DFT results

compound & symmetry & case & functional & remark & formation energy [eV] \\
\hline
ordered InP$_{0.625}$Sb$_{0.375}$ & Cm & neutral antimony-on-phosphorus antisite defect (SbP) (site 1 of 5), supercell size: 32 atoms, reference: pure elements & DFT-r2SCAN & - & 0.5 \\
inverse spinel TiCo$_{2}$O$_{4}$ & Imma & neutral titanium-on-cobalt antisite defect (TiCo) (4-fold site), supercell size: 28 atoms, reference: pure elements & DFT-r2SCAN & not the ground state; doubtful & -3.9 \\
BaPdP & P213 & neutral P vacancy, 24-atom cell, from the pure elements & DFT-HSE06 & doubtful: it includes the strain energy of another functional's geometry & 2.5 \\
Cd$_{3}$SeTe$_{2}$ & P2 & neutral tellurium vacancy (VTe) (site 3 of 3), supercell size: 24 atoms, reference: pure elements & optB88-vdW & doubtful: it includes the strain energy of another functional's geometry & 2.1 \\
CaKBr$_{3}$ & R$\bar{3}$ & neutral bromine vacancy (VBr), supercell size: 30 atoms, reference: pure elements & DFT-r2SCAN & - & 4.5 \\
Ba2ThCu2S5 & C2/m & neutral S-on-Cu antisite, 30-atom cell, from the pure elements & DFT-HSE06 & doubtful: it includes the strain energy of another functional's geometry & 2.2 \\
GaCrMgS$_{4}$ & Imma & neutral chromium vacancy (VCr), supercell size: 28 atoms, reference: pure elements & DFT-HSE06 & doubtful: it includes the strain energy of another functional's geometry & 7.5 \\
Sn$_{5}$SiGe$_{6}$ & P1 & neutral germanium-on-tin antisite defect (GeSn) (next to 1 Ge, 2 Si and 1 Sn), supercell size: 24 atoms, reference: pure elements & WC & doubtful: it includes the strain energy of another functional's geometry & -0.1 \\
Mo$_{2}$NbTiN$_{4}$ & P$\bar{6}$m2 & neutral niobium-on-molybdenum antisite defect (NbMo), supercell size: 32 atoms, reference: pure elements & MACE-MPA-0 (machine-learned potential) & - & -1.2 \\
TiSn3S4Se4 & C2 & neutral Se vacancy (site 1 of 2), 24-atom cell, from the pure elements & DFT-HSE06 & doubtful: it includes the strain energy of another functional's geometry & 1.1 \\
Ta$_{2}$HfK$_{3}$O$_{9}$ & P$\bar{3}$m1 & neutral potassium vacancy (VK) (site 1 of 2), supercell size: 45 atoms, reference: pure elements & r²SCAN-L & doubtful: it includes the strain energy of another functional's geometry & 4.8 \\
Ra$_{2}$AsI & R$\bar{3}$m & neutral iodine self-interstitial ($\mathrm{I_{i}}$), supercell size: 28 atoms, reference: pure elements & r²SCAN+D3(BJ) & - & -0.4 \\